Simulation summary

Calculations on SiH(OSiH<sub>3</sub>)<sub>2</sub>-SiH<sub>3</sub> dissolved in water (pre-attack state, target bond denoted by the dash) with B3LYP-D4/C-PCM yield a Si-Si distance (bond to the leaving group) of 2.351 Å.

Calculations on gaseous Si(SiH3)2⁺ (doublet, cation of: bis(silyl)silicon) with ωB97X-D3(BJ) yield a Si-Si distance (center to ligand) of 2.365 Å and a Si-Si-Si angle (at the central atom) of 125 degrees.

With B3LYP-D4/C-PCM, we obtain for the intermediate in the aqueous cleavage of the Si-Si bond of SiH2F-SiH3 (a cluster model of silicon) by HF (3 further explicit waters, etchant at 1 mol/L, associative path; at this point: adduct) a Si-Si distance (bond to the leaving group) of 2.353 Å.

With B3LYP-D4/C-PCM, we obtain for the intermediate in the aqueous cleavage of the Si-Si bond of SiH(SiH3)2-SiH3 (a cluster model of silicon) by water (helped by H3PO4) (3 further explicit waters, etchant at 1 mol/L, associative path; at this point: adduct) a Si-Si distance (bond to the leaving group) of 2.515 Å, a Si-O distance (new bond) of 1.932 Å and an angle between the new bond and the bond to the leaving group of 173 degrees.

With B3LYP-D4/C-PCM, we obtain for the first transition state in the aqueous cleavage of the Si-Si bond of Si(AsH2)(SiH3)(OH)-SiH3 (a cluster model of silicon with arsenic) by HF2⁻ (3 further explicit waters, etchant at 1 mol/L, associative path; at this point: Si-F forms) a Si-Si distance (bond to the leaving group) of 2.340 Å, a magnitude of the imaginary frequency of 118 cm-1, a Si-F distance (forming bond) of 2.300 Å and an angle between the forming bond and the bond to the leaving group of 76 degrees.

Calculations on the second intermediate in the aqueous cleavage of the Si-Si bond of SiH(OH)-SiH2 in the ring SiH(OH)(SiH2)4 (a cluster model of amorphous silicon) by HF (3 further explicit waters, etchant at 1 mol/L, associative path; at this point: with the bond broken and a new group on the center) with B3LYP-D4/C-PCM yield a Si-Si distance (bond to the leaving group) of 4.317 Å, a Si-F distance (new bond) of 1.647 Å and an angle between the new bond and the bond to the leaving group of 112 degrees.

With B3LYP-D4/C-PCM, we obtain for the second transition state in the aqueous cleavage of the Si-Si bond of Si(SiH3)2(OH)-SiH3 (a cluster model of silicon) by HF (3 further explicit waters, etchant at 1 mol/L, associative path; at this point: Si-Si breaks and 2 H transfers) a Si-Si distance (bond to the leaving group) of 3.730 Å and a magnitude of the imaginary frequency of 52 cm-1.

Calculations on the transition state of the gas-phase oxidative addition Mo(CH2CHCH2)Cp(CO) + Si2H6 → Mo(CH2CHCH2)(SiH3)2Cp(CO) (elementary reaction 1 of 2 in the spin-singlet route) with ωB97X-D3(BJ) yield a Si-Si distance (bond that the reaction breaks) of 2.35 Å, a Si-Si Mayer bond order (bond that the reaction breaks) of 0.88, a Mo-Si distance (shorter bond that the reaction forms) of 3.08 Å, a Mo-Si Mayer bond order (shorter bond that the reaction forms) of 0.19, a Mo-Si distance (longer bond that the reaction forms) of 3.25 Å and a Mo-Si Mayer bond order (longer bond that the reaction forms) of 0.14.

With ωB97X-D3(BJ), we obtain for the OsO<sub>4</sub> + Si<sub>2</sub>H<sub>6</sub> → OsO<sub>2</sub>(SiH<sub>3</sub>O)<sub>2</sub> addition transition state in the gas phase (on the singlet potential energy surface) a Si-Si distance (breaking bond) of 2.43 Å, a Si-Si Mayer bond order (breaking bond) of 0.71, a Si-O distance (forming bond) of 2.30 Å and a Si-O Mayer bond order (forming bond) of 0.29.

Calculations on the second intermediate in the aqueous cleavage of the Si-Si bond of SiH(OSiH3)2-SiH3 (a cluster model of silicon's native oxide) by OH⁻ (3 further explicit waters, etchant at 1 mol/L, associative path; at this point: with the bond broken and a new group on the center) with B3LYP-D4/C-PCM yield a Si-Si distance (bond to the leaving group) of 4.466 Å.

With B3LYP-D4/C-PCM, we obtain for aqueous SiH-Si across the dimer of a nine-atom cage cut from Si(100) and capped with H (pre-attack state, target bond denoted by the dash) a Si-Si distance (bond to the leaving group) of 2.376 Å.

Calculations on the second intermediate in the aqueous cleavage of the Si-Si bond of Si(OH)3-SiH3 (a cluster model of silicon) by OH⁻ (6 further explicit waters, etchant at 1 mol/L, associative path; at this point: with the bond broken and a new group on the center) with B3LYP-D4/C-PCM yield a Si-Si distance (bond to the leaving group) of 4.438 Å.

With B3LYP-D4/C-PCM, we obtain for the second intermediate in the aqueous cleavage of the Si-Si bond of Si(SiH3)(OH)2-SiH3 (a cluster model of silicon) by NH2O⁻ (3 further explicit waters, etchant at 1 mol/L, associative path; at this point: with the bond broken and a new group on the center) a Si-Si distance (bond to the leaving group) of 5.708 Å.

Calculations on the gas-phase oxidative addition Pt(CH3)2(cod) + Si2H6 → Pt(SiH3)2(CH3)2(cod) (cod: 1,5-cyclooctadiene) with ωB97X-D3(BJ) yield a Si-Si distance (broken bond, in the product) of 3.01 Å, a Si-Si Mayer bond order (broken bond, in the product) of 0.15, a Pt-Si distance (shorter new bond in the product) of 2.33 Å, a Pt-Si Mayer bond order (shorter new bond in the product) of 0.88, a Pt-Si distance (longer new bond in the product) of 2.39 Å and a Pt-Si Mayer bond order (longer new bond in the product) of 0.78.

With B3LYP-D4/C-PCM, we obtain for the intermediate in the aqueous oxidation of the Si-Si bond of Si(SiH3)F2-SiH3 (a cluster model of silicon) by peracetic acid with HF (3 further explicit waters, etchant at 1 mol/L, its parts already together, multistep oxidation; at this point: adduct) a Si-Si distance (bond to the leaving group) of 2.363 Å, a Si-O distance (new bond) of 1.868 Å and an angle between the new bond and the bond to the leaving group of 87 degrees.

With B3LYP-D4/C-PCM, we obtain for the first transition state in the aqueous oxidation of the Si-Si bond of Si(SiH3)(OH)2-SiH3 (a cluster model of silicon) by H2O2 with HF (3 further explicit waters, etchant at 1 mol/L, its parts already together, multistep oxidation; at this point: Si-O forms and H transfer) a Si-Si distance (bond to the leaving group) of 2.364 Å, a magnitude of the imaginary frequency of 150 cm-1, a Si-O distance (forming bond) of 2.121 Å and an angle between the forming bond and the bond to the leaving group of 83 degrees.

With B3LYP-D4/C-PCM, we obtain for the first transition state in the aqueous cleavage of the Si-Si bond of Si(SiH3)(OH)2-SiH3 (a cluster model of silicon) by water (3 further explicit waters, in pure water, direct path with no adduct; at this point: Si-O forms, Si-Si breaks and H transfer) a Si-Si distance (bond to the leaving group) of 3.136 Å, a magnitude of the imaginary frequency of 77 cm-1, a Si-O distance (forming bond) of 1.709 Å and an angle between the forming bond and the bond to the leaving group of 177 degrees.

Calculations on the first transition state in the aqueous cleavage of the Si-Si bond of Si(SiH3)(OH)F-SiH3 (a cluster model of silicon) by HF2⁻ (3 further explicit waters, etchant at 1 mol/L, associative path; at this point: Si-F forms and H transfer) with B3LYP-D4/C-PCM yield a Si-Si distance (bond to the leaving group) of 2.345 Å, a magnitude of the imaginary frequency of 66 cm-1, a Si-F distance (forming bond) of 2.277 Å and an angle between the forming bond and the bond to the leaving group of 78 degrees.

With B3LYP-D4/C-PCM, we obtain for the second transition state in the aqueous cleavage of the Si-Si bond of Si(OH)F-Si on an edge of a ten-atom cage cut from silicon and capped with H, as on a (100) face (a cluster model of silicon) by water (3 further explicit waters, in pure water, direct path with no adduct; at this point: 2 H transfers) a Si-Si distance (bond to the leaving group) of 4.141 Å and a magnitude of the imaginary frequency of 840 cm-1.

Calculations on the intermediate in the aqueous cleavage of the Si-Si bond of Si(OH)3-SiH3 (a cluster model of silicon) by two HF (3 further explicit waters, etchant at 1 mol/L, its parts already together, associative path; at this point: adduct) with B3LYP-D4/C-PCM yield a Si-Si distance (bond to the leaving group) of 2.348 Å, a Si-F distance (new bond) of 1.733 Å and an angle between the new bond and the bond to the leaving group of 93 degrees.

Calculations on the second intermediate in the aqueous cleavage of the Si-Si bond of SiH2(OH)-Si(SiH3)3 (a cluster model of silicon) by OH⁻ (3 further explicit waters, etchant at 1 mol/L, associative path; at this point: with the bond broken and a new group on the center) with B3LYP-D4/C-PCM yield a Si-Si distance (bond to the leaving group) of 4.160 Å.

Calculations on the first intermediate in the aqueous cleavage of the Si-Si bond of Si(SiH3)2(OH)-SiH3 (a cluster model of silicon) by F⁻ with NH4⁺ (3 further explicit waters, etchant at 1 mol/L, its parts already together, associative path; at this point: adduct) with B3LYP-D4/C-PCM yield a Si-Si distance (bond to the leaving group) of 2.342 Å, a Si-F distance (new bond) of 2.277 Å and an angle between the new bond and the bond to the leaving group of 77 degrees.

With B3LYP-D4/C-PCM, we obtain for the first transition state in the aqueous cleavage of the Si-Si bond of Si(OSiH3)3-SiH3 (a cluster model of silicon under its native oxide) by HF (3 further explicit waters, etchant at 1 mol/L, associative path; at this point: Si-F forms and 2 H transfers) a Si-Si distance (bond to the leaving group) of 2.337 Å, a magnitude of the imaginary frequency of 484 cm-1, a Si-F distance (forming bond) of 1.955 Å and an angle between the forming bond and the bond to the leaving group of 80 degrees.

Calculations on the second intermediate in the aqueous cleavage of the Si-Si bond of Si(SiH3)2(OH)-SiH3 (a cluster model of silicon) by OH⁻ (1 further explicit water, etchant at 1 mol/L, associative path; at this point: with the bond broken and a new group on the center) with B3LYP-D4/C-PCM yield a Si-Si distance (bond to the leaving group) of 4.029 Å.

With B3LYP-D4/C-PCM, we obtain for the second intermediate in the aqueous cleavage of the Si-Si bond of SiH2(OH)-SiH(SiH3)2 (a cluster model of silicon) by HF (3 further explicit waters, etchant at 1 mol/L, associative path; at this point: with the bond broken and a new group on the center) a Si-Si distance (bond to the leaving group) of 4.221 Å, a Si-F distance (new bond) of 1.635 Å and an angle between the new bond and the bond to the leaving group of 99 degrees.

With B3LYP-D4/C-PCM, we obtain for the first intermediate in the aqueous cleavage of the Si-Si bond of Si(SiH3)2(OH)-SiH3 (a cluster model of silicon) by water (6 further explicit waters, in pure water, associative path; at this point: adduct) a Si-Si distance (bond to the leaving group) of 2.501 Å.

Calculations on the first intermediate in the aqueous cleavage of the Si-Si bond of Si(OH)2-Si on an edge of a ten-atom cage cut from silicon and capped with H, as on a (100) face (a cluster model of silicon) by OH⁻ (3 further explicit waters, etchant at 1 mol/L, associative path; at this point: adduct) with B3LYP-D4/C-PCM yield a Si-Si distance (bond to the leaving group) of 2.385 Å.

Calculations on the third transition state in the aqueous cleavage of the Si-Si bond of SiH2(SiH3)-SiH3 (a cluster model of silicon) by NH2O⁻ (3 further explicit waters, etchant at 1 mol/L, associative path; at this point: H transfer) with B3LYP-D4/C-PCM yield a Si-Si distance (bond to the leaving group) of 4.447 Å and a magnitude of the imaginary frequency of 1339 cm-1.

With B3LYP-D4/C-PCM, we obtain for the intermediate in the aqueous cleavage of the Si-Si bond of Si(OSiH3)2(SiH3)-SiH3 (a cluster model of silicon under its native oxide) by HF (3 further explicit waters, etchant at 1 mol/L, associative path; at this point: adduct) a Si-Si distance (bond to the leaving group) of 2.355 Å, a Si-F distance (new bond) of 1.795 Å and an angle between the new bond and the bond to the leaving group of 87 degrees.

With B3LYP-D4/C-PCM, we obtain for the first transition state in the aqueous oxidation of the Si-Si bond of SiH2(OH)-Si(SiH3)(GeH3)2 (a cluster model of SiGe) by H2O2 (3 further explicit waters, etchant at 1 mol/L, multistep oxidation; at this point: Si-O forms and 2 H transfers) a Si-Si distance (bond to the leaving group) of 2.388 Å, a magnitude of the imaginary frequency of 576 cm-1, a Si-O distance (forming bond) of 1.898 Å and an angle between the forming bond and the bond to the leaving group of 93 degrees.

With B3LYP-D4/C-PCM, we obtain for the intermediate in the aqueous oxidation of the Si-Si bond of SiH-Si at a corner of a ten-atom cage cut from silicon and capped with H, as on a (111) face (a cluster model of silicon) by HO2⁻ (3 further explicit waters, etchant at 1 mol/L, multistep oxidation; at this point: with the bond whole) a Si-Si distance (bond to the leaving group) of 2.365 Å.

Calculations on the first intermediate in the aqueous cleavage of the Si-Si bond of SiH2-SiH2 in the ring SiH2(SiH2)3 (a cluster model of amorphous silicon) by HF2⁻ (3 further explicit waters, etchant at 1 mol/L, associative path; at this point: adduct) with B3LYP-D4/C-PCM yield a Si-Si distance (bond to the leaving group) of 2.369 Å, a Si-F distance (new bond) of 1.960 Å and an angle between the new bond and the bond to the leaving group of 93 degrees.